First-principles data

[r²SCAN] IrPdTa₂ [P4/mmm, No. 123]: average QTAIM atomic volume of Ta = 13.8 Å³, average QTAIM atomic volume of Ir = 18.4 Å³, average QTAIM atomic volume of Pd = 17.9 Å³
[r²SCAN] lanthanum(III) sulfate (La₂(SO₄)₃) [R-3c, No. 167]: V_zz(La) = 2.83 ×10²¹ V/m², La-site field-gradient asymmetry parameter = 0.00, absolute value of eQV_zz/h at the lanthanum nucleus = 14.1 MHz, position of the highest-frequency peak in the lanthanum NQR spectrum = 3.02 MHz, V_zz(S) = 0.32 ×10²¹ V/m², S-site field-gradient asymmetry parameter = 0.06
[r²SCAN] post-perovskite sodium magnesium fluoride: 2p orbital population per F atom (occupied states) = 5.8, occupied F 2p band center relative to the valence band maximum = -1.23 eV
[r2SCAN+U] Cr₃Li₄O₁₆Sn₅ [Cm, No. 8]: average Bader charge of Li = 0.90 e, average Bader charge of Cr = 1.82 e, average Bader charge of Sn = 2.46 e, average Bader charge of O = -1.33 e